## amorphous TiO2 surface with an OH density of 4.1 nm⁻², reaction C4H12NOSi* + H2 → C4H13NOSi + H* at a full inhibitor layer of bis(dimethylamino)dimethylsilane (bound by SiMe2(NMe2)2 + H* → SiC4H12N* + C2H7N; 2.0 per nm²), 10 Pa gas pressure, 1.46 nm² cell
transition-state theory on r²SCAN+rVV10 results
remark: this method missed its lab check on layers' densities and losses; one patch of a glass that a learned potential made; the loss may only thin the layer
log₁₀ of the net reaction rate per surface site (s⁻¹) at 150 °C, side reactions ignored: -21.5
log₁₀ of the net reaction rate per surface site (s⁻¹) at 250 °C, side reactions ignored: -15.6
log₁₀ of the net reaction rate per surface site (s⁻¹) at 350 °C, side reactions ignored: -11.7
log₁₀ of the net reaction rate per surface site (s⁻¹) at 450 °C, side reactions ignored: -9.1

## hydrogen impurity at the CSL Σ3 (112)[1-10] symmetric tilt boundary in face-centred cubic iridium, 1 solute atom per 0.72 nm²
r2SCAN meta-GGA results
remark: not checked against measurements
free-surface segregation energy from an interstitial site in bulk Ir (negative if bound), solute left where the cleavage finds it: -1.72 eV

## diamond cubic silicon (space group Fd-3m), native silicon interstitial, charge +1, spin 1/2, about C3v symmetry, nucleus: Si with 4 Si at 2.35 to 2.39 Å, 5.19 Å from the atom with the most spin
PBEsol on HSE06 geometries results
remark: this charge is never the stable one; rough, as it's sensitive to the k-mesh; the isotropic part lacks core polarization
²⁹Si isotropic hyperfine coupling constant: -4.90 MHz
anisotropic HF interaction constant b for ²⁹Si (defined by A∥ = a + 2b): -1.25 MHz

## HfZrO4 (space group Pc), Y on Hf's site next to a vacancy of O, polar orthorhombic phase, Hf and Zr in alternate (001) planes, charge +1, on the O site with 2 Hf at 2.04 to 2.13 Å and 1 Zr at 2.17 Å, atom: O with 2 Zr at 2.12 to 2.24 Å, 1 Hf at 2.17 Å and 1 Y at 2.27 Å, 2.3 Å from the defect
PBEsol ΔSCF on r²SCAN geometries results
remark: such values missed their lab check
oxygen 1s core-electron binding energy minus its value at the same site in the defect-free lattice: -0.14 eV
O 1s core-level binding energy shift relative to the average over O sites in the perfect crystal: 0.09 eV

## Al(CH3)2ClF adsorbed on Al-terminated γ-TiAl(110)
optB88-vdW//rev-vdW-DF2 results
remark: the same calculation in rev-vdW-DF2 missed its lab check
formation energy referenced to solid Al and gas-phase CH4, HCl, HF and H2: -3.45 eV

## amorphous InGaZnO4 (cooled at 3 K/ps), O atom (bonded to 1 In, 1 Ga and 1 Zn; 2.93 Å from the defect) at an O vacancy holding one H (charge +1; as H on metal; the missing O was bonded to 1 In, 1 Ga and 2 Zn; nearest metals Zn at 1.8 Å, In at 2.2 Å, Zn at 2.3 Å, Zn at 3.0 Å and Ga at 3.1 Å)
r2SCAN meta-GGA results
remark: not checked against measurements; a learned potential made the glass; without the cell's charged background, about 0.2 eV higher per unit of positive charge; with the core hole its sign may differ
initial-state ΔBE(O 1s) vs. the O mean in the defect-free film: 0.29 eV
O 1s binding energy shift without final-state effects, relative to the same atom in the absence of the defect: -0.03 eV

## gas-phase reaction PtF4 → PtF3 + F
PBE0-D3(BJ) results
remark: not checked against measurements; spin-orbit coupling is treated only roughly
reaction enthalpy at 298 K: 287.7 kJ/mol
ΔrS(298 K, 1 bar): 151 J/(mol K)

## α-quartz SiO2 (space group P3221), vacancy of O next to interstitial H, charge +1, C1 symmetry, local vibrational mode: the 2nd highest of 2 found about its light atoms, a bend or wag of H across its bond to Si, in a phonon gap
RPBE at r²SCAN's lattice results
remark: its lab check passed, but had no case like this; further local modes may be missing; may lie within the host's longitudinal optical band
harmonic vibrational frequency: 872 cm⁻¹

## SiH on Rh(111)
optB88-vdW//rev-vdW-DF2 results
remark: the same calculation in rev-vdW-DF2 missed its lab check
formation energy referenced to gas-phase SiH4 and H2: -1.73 eV

## 2H-tungsten diselenide (space group P63/mmc), scandium substituting for tungsten
r²SCAN+rVV10 with HSE06 band edges results
remark: this method missed its lab check
highest stable charge state: 0.00 e

## gas-phase reaction Cu(nacnac)(NMe3) → Cu(nacnac) + NMe3, nacnac: N,N'-dimethyl-2,4-pentanediiminato
r²SCAN-D4//PBE0-D3(BJ) results
remark: this method missed its lab check
bond dissociation enthalpy (BDE) at 298 K: 81.4 kJ/mol

## C-H bond scission in adsorbed CH to give C* + H* on Hf/N-terminated HfN(100)
harmonic transition-state theory on optB88-vdW//rev-vdW-DF2 results
remark: the same calculation in rev-vdW-DF2 missed its lab check on barriers; the program warned about an electronic state
log10(k1/s⁻¹), forward step, T = 200 °C: 2.3
log10(k1/s⁻¹), forward step, T = 300 °C: 4.3
log10(k1/s⁻¹), forward step, T = 400 °C: 5.7
log10 kb (s⁻¹ per site, unit coverages) at 300 °C: 3.4

## amorphous Al2O3 surface with an OH density of 7.2 nm⁻², bis(ethylbenzene)molybdenum adsorbed on a full inhibitor layer of bis(dimethylamino)dimethylsilane (bound by SiMe2(NMe2)2 + H* → SiC4H12N* + C2H7N; 1.8 per nm²), less one molecule per cell,, 1.11 nm² supercell
transition-state theory on optB88-vdW//r²SCAN+rVV10 results
remark: not checked against measurements; crowded by its periodic images; one patch of a glass that a learned potential made; the slab has a lower form; with estimated vibrations
activation energy for molecular desorption from the Arrhenius equation at 250 °C: 1.51 eV
base-10 logarithm of the rate constant for desorption of the intact molecule in s⁻¹ at 150 °C: 0.5
base-10 logarithm of the rate constant for desorption of the intact molecule in s⁻¹ at 250 °C: 3.9
base-10 logarithm of the rate constant for desorption of the intact molecule in s⁻¹ at 350 °C: 6.2

## SiN(ads) → N(ads) + Si(ads) on CoSi(100) (Co/Si termination)
RPBE//rev-vdW-DF2 results
remark: not checked against measurements
reaction energy E_rxn, non-interacting separate adsorbates: 0.48 eV

## bare NiSi (010) substrate (Pnma axes, b < a, c), surface Si atom (bonded to 4 Ni and Si, and to C of the adsorbate; 0.2 Å above the adsorbate-free surface's top heavy atom) beside reacted AlHMe2 (split into CH4Al (on Ni and Si) and CH3 (on Si)), coverage 0.89 × 10¹⁴ cm⁻²
r²SCAN ΔSCF on r²SCAN+rVV10 geometries results
remark: its lab check passed, but had no case like this; the thin slab distorts; the surface is metastable, as it has a lower form; other products may be lower
Si 2p3/2 core-electron binding energy (CEBE) from EF on a scale anchored to one measured line: 99.41 eV
Si 2p3/2 chemical shift referenced to the substrate's own Si 2p3/2 line: -0.15 eV
initial-state part of BE(Si 2p3/2) − BE(substrate Si 2p3/2): -0.29 eV
final-state component of the Si 2p3/2 CLS (referenced to the substrate line): 0.14 eV

## monoclinic hafnia (space group P21/c), native oxygen interstitial neighboring a native oxygen interstitial, charge -2, C1 symmetry, local vibrational mode: the only one, mainly a stretch of O-O
PBEsol at r²SCAN's lattice results
remark: its lab check passed, but had no case like this
harmonic vibrational frequency: 924 cm⁻¹

## gas-phase dissociation Zr(SiH3)(OMe)3 → Zr(OMe)3 + SiH3
PBE0-D3(BJ)//ωB97X-D3(BJ) results
remark: not checked against measurements
ΔE_diss(0 K): 2.60 eV

## clean Co(0001), reaction Hf(NMe2)4 → C8H23HfN4* + H* (by C-H scission; Hf(NMe2)4 = tetrakis(dimethylamido)hafnium) at a full inhibitor layer of (dimethylamino)trimethylsilane (bound by SiMe3(NMe2) → SiC5H14N* + ½ H2; 2.0 per nm²), less one molecule per cell,, 10 Pa gas pressure, 1.47 nm² cell
transition-state theory on r²SCAN+rVV10 results
remark: not checked against measurements; an unconfirmed saddle; with estimated vibrations
Arrhenius activation energy at 250 °C, relative to the adsorbed state: 0.60 eV
lg(A/s⁻¹) for the forward reaction of the adsorbed reactant, T = 250 °C: 9.9
log10 of the first-order rate constant for reaction of the adsorbed species, in s⁻¹, at 250 °C: 4.1
log kb (base 10, backward reaction, s⁻¹) at 250 °C: -1.8
log10 of the reactive uptake coefficient at 250 °C: -4.9

## a-In-Ga-Zn-O (In:Ga:Zn = 2:3:1) containing an H_i defect
HSE06 hybrid DFT results
remark: a learned potential made the glass; not checked against measurements; in r2SCAN it would probably ionise first at some sites
σ of the lowest single-hop Em over sites (H transfer from metal to metal, charge -1): 0.36 eV

## first transition state in the aqueous cleavage of the Si-O bond of Si(CH3)(OH)2-OSi(OH)3 (a cluster model of a low-k organosilicate) by HF, 3 further explicit waters, etchant at 1 mol/L, associative path; at this point: Si-F forms
ωB97M-V/SMD//B3LYP-D4 results
Wiberg index of the scissile Si–O bond to the leaving group: 0.69
partial charge on the central Si from IAO population analysis: 1.82 e
IAO atomic charge on the departing O atom: -1.01 e
WBI(Si–F, forming): 0.22

## CH2Br + Cl channel of gas-phase CH2ClBr dissociation
CCSD(T)//ωB97X-D3(BJ) results
remark: not checked against measurements
ΔE_diss(0 K): 3.33 eV

## the gas-phase ion-pair formation e⁻ + SrI2 → SrI⁺ + I⁻ + e⁻
ωB97M-V//ωB97X-D3(BJ) results
remark: not checked against measurements
thermochemical threshold at 0 K: 6.29 eV

## dissociation of adsorbed CH2CHOH into adsorbed CH2COH and H on Ni(111)
harmonic transition-state theory on RPBE//rev-vdW-DF2 results
log10(k1/s⁻¹), forward step, T = 200 °C: 7.7
log10(k1/s⁻¹), forward step, T = 300 °C: 8.6
log10(k1/s⁻¹), forward step, T = 400 °C: 9.3
log10 kb (s⁻¹ per site, unit coverages) at 300 °C: 7.9
base-10 logarithm of the reactive sticking coefficient at 300 °C: -7.9

## clean TiN (100) facet, reaction [C4H9S]* + Mo(PhEt)2 → [C4H9S]Mo(PhEt)* + PhEt (Mo(PhEt)2 = bis(ethylbenzene)molybdenum) at a full inhibitor layer of butanethiol (bound by BuSH → C4H9S* + ½ H2; 5.6 per nm²), less one molecule per cell,, 1.78 nm² supercell
optB88-vdW//r²SCAN+rVV10 results
remark: not checked against measurements; from a constrained structure, not a true saddle; its electronic state is in doubt; the reference layer relaxed to a lower form
activation energy Ea referenced to the adsorbed state: 3.59 eV

## germanium (100) surface, 2×1 dimer reconstruction, with one hydrogen atom on each dimer atom, reaction Ge-H* + SiH2Cl2 → Ge-SiH2Cl* + HCl, 10 Pa gas pressure, 1.28 nm² cell
transition-state theory on optB88-vdW//r²SCAN+rVV10 results
remark: r2SCAN+rVV10 missed its lab check on sticking probabilities; with estimated vibrations
log₁₀ of the net reaction rate per surface site (s⁻¹) at 150 °C, side reactions ignored: -13.7
log₁₀ of the net reaction rate per surface site (s⁻¹) at 250 °C, side reactions ignored: -11.0
log₁₀ of the net reaction rate per surface site (s⁻¹) at 350 °C, side reactions ignored: -9.1
log₁₀ of the net reaction rate per surface site (s⁻¹) at 450 °C, side reactions ignored: -7.7

## the reaction NH* → H* + N* on Al/Rh-terminated RhAl(110)
harmonic transition-state theory on optB88-vdW//rev-vdW-DF2 results
remark: the same calculation in rev-vdW-DF2 missed its lab check on barriers
log10(k1/s⁻¹), forward step, T = 200 °C: -4.1
log10(k1/s⁻¹), forward step, T = 300 °C: -1.0
log10(k1/s⁻¹), forward step, T = 400 °C: 1.1
log10 kb (s⁻¹ per site, unit coverages) at 300 °C: 3.6

## AsF2⁺ formation from gaseous AsOF2⁺ by neutral loss of O
ωB97M-V//ωB97X-D3(BJ) results
remark: not checked against measurements
energy of dissociation at 0 K: 1.30 eV

## BaPd2P4 (space group I4/mmm), r²SCAN geometry
r2SCAN meta-GGA results
⟨vF⟩: 5.39 ×10⁵ m/s

## gaseous Mo(MeCp)(CO)(NO), name: carbonyl(methylcyclopentadienyl)(nitrosyl)molybdenum
r²SCAN-D4//ωB97X-D3(BJ) results
singlet–triplet electronic energy gap (ET − ES): 0.26 eV

## ScAl7N8 (space group Cm), beryllium substituting for scandium, ordered phase of the alloy
DD-RSH-CAM results
remark: a lower state may be missing; this method missed its lab check
E(-1/0) - E_VBM: 1.94 eV
E_CBM - E(-1/0): 4.07 eV

## amorphous In-Ga-Zn-O (In:Ga:Zn = 3:1:1), Zn atom (bonded to 5 O; 2.81 Å from the defect) at interstitial H (charge +1; as a hydroxyl; nearest metals In at 2.4 Å, In at 2.8 Å, Zn at 2.8 Å, In at 2.8 Å and In at 2.9 Å)
r2SCAN meta-GGA results
remark: not checked against measurements; a learned potential made the glass; without the cell's charged background, about 0.2 eV higher per unit of positive charge; with the core hole its sign may differ
initial-state ΔBE(Zn 1s) vs. the Zn mean in the defect-free film: 0.09 eV
Zn 1s binding energy shift without final-state effects, relative to the same atom in the absence of the defect: -0.06 eV

## Si2H5 + Cl⁻ channel of DEA to gaseous Si2H5Cl, parent molecule: chlorodisilane
CCSD(T)//ωB97X-D3(BJ) results
remark: not checked against measurements
thermochemical threshold at 0 K: 0.96 eV